## hexagonal Hf<sub>5</sub>In<sub>3</sub>P (P6<sub>3</sub>/mcm)
DFT (r2SCAN) results
N_5d(E<sub>F</sub>) of Hf in states/(eV·Hf atom): 0.75
N_5s(E<sub>F</sub>) of In in states/(eV·In atom): 0.006
N_5p(E<sub>F</sub>) of In in states/(eV·In atom): 0.15
N_3p(E<sub>F</sub>) of P in states/(eV·P atom): 0.15

## orthorhombic Ba<sub>2</sub>HfMgS<sub>5</sub> (Cmc2<sub>1</sub>)
r²SCAN+rVV10 results
V<sub>zz</sub> at the Mg nucleus: 2.40 ×10²¹ V/m²
η<sub>Q</sub>(Mg): 0.46
Mg quadrupolar coupling constant C<sub>Q</sub> (absolute value): 11.6 MHz
highest NQR transition frequency for Mg: 3.34 MHz
V<sub>zz</sub> at the Hf nucleus: -20.4 ×10²¹ V/m²
η<sub>Q</sub>(Hf): 0.58